DFT results

Task: estimate the r2SCAN+U result for NiPdO3 (R-3) (at 600 K).
Answer: κ_lat 11 W m⁻¹ K⁻¹, lattice thermal conductivity κl in the absence of isotopic disorder 11 W m⁻¹ K⁻¹, lattice thermal conductivity of a polycrystal with 100 nm grains 7.3 W m⁻¹ K⁻¹, thermal diffusivity due to phonons 3.0 mm²/s, volumetric heat capacity at constant volume 3.70 MJ/(m³ K) and heat-capacity-weighted mean anharmonic linewidth relative to frequency (%) 1.8

Q: What does r²SCAN give for LiCaMgSiN3 (C2/m) (at 600 K)?
A: The κ_lat is 3.2 W m⁻¹ K⁻¹, the lattice thermal conductivity κl in the absence of isotopic disorder is 3.2 W m⁻¹ K⁻¹, the lattice thermal conductivity of a polycrystal with 100 nm grains is 2.9 W m⁻¹ K⁻¹, the thermal diffusivity due to phonons is 0.99 mm²/s, the volumetric heat capacity at constant volume is 3.22 MJ/(m³ K) and the heat-capacity-weighted mean anharmonic linewidth relative to frequency (%) is 5.1.

Task: estimate the r²SCAN result for Dy3ReO7 (C2221) (at 600 K).
Answer: κ_lat (a axis) 1.5 W m⁻¹ K⁻¹, lattice thermal conductivity along the b axis 1.7 W m⁻¹ K⁻¹ and LTC along the c-axis 2.3 W m⁻¹ K⁻¹

Task: estimate the r²SCAN result for Ga2CaSrN2 (P4mm, #99) (T/K = 600) (remark: metallic, and in good metals electrons carry most of the heat; the lattice part leaves out scattering by electrons, so may be too high).
Answer: κ_lat 1.2 W m⁻¹ K⁻¹, lattice thermal conductivity κl in the absence of isotopic disorder 1.2 W m⁻¹ K⁻¹, lattice thermal conductivity of a polycrystal with 100 nm grains 1.1 W m⁻¹ K⁻¹, thermal diffusivity due to phonons 0.53 mm²/s, volumetric heat capacity at constant volume 2.30 MJ/(m³ K) and heat-capacity-weighted mean anharmonic linewidth relative to frequency (%) 6.7

Q: What does r2SCAN+U give for Mg3VO4 (P2/c) (at 300 K)?
A: The κ_lat (a axis) is 25 W m⁻¹ K⁻¹, the lattice thermal conductivity along the b axis is 20 W m⁻¹ K⁻¹ and the LTC along the c-axis is 26 W m⁻¹ K⁻¹.

Q: What does r2SCAN+rVV10 give for CsICl2 (R-3m, #166) (T/K = 300)?
A: The κ_lat is 0.72 W m⁻¹ K⁻¹, the lattice thermal conductivity κl in the absence of isotopic disorder is 0.73 W m⁻¹ K⁻¹, the lattice thermal conductivity of a polycrystal with 100 nm grains is 0.65 W m⁻¹ K⁻¹, the thermal diffusivity due to phonons is 0.61 mm²/s, the volumetric heat capacity at constant volume is 1.17 MJ/(m³ K) and the heat-capacity-weighted mean anharmonic linewidth relative to frequency (%) is 7.1.

Q: What does r²SCAN give for NaSr3Be3B3O9F4 (R3m, #160) (T/K = 300)?
A: The κ_lat (a axis) is 1.6 W m⁻¹ K⁻¹, the lattice thermal conductivity along the b axis is 1.6 W m⁻¹ K⁻¹ and the LTC along the c-axis is 1.5 W m⁻¹ K⁻¹.

Task: estimate the r²SCAN result for Sr3Li4Ge2N6 (C2/m, #12) (T/K = 600).
Answer: κ_lat 1.5 W m⁻¹ K⁻¹, lattice thermal conductivity κl in the absence of isotopic disorder 1.5 W m⁻¹ K⁻¹, lattice thermal conductivity of a polycrystal with 100 nm grains 1.4 W m⁻¹ K⁻¹, thermal diffusivity due to phonons 0.50 mm²/s, volumetric heat capacity at constant volume 2.98 MJ/(m³ K) and heat-capacity-weighted mean anharmonic linewidth relative to frequency (%) 6.8